First-principles data

[PBEsol] MgY3Cu8 (Cm), neutral Va_Y center (next to 12 Cu, 1 Mg and 3 Y), supercell of 36 atoms: N(E) within ~0.4 eV of EF = 0.613 states/eV per atom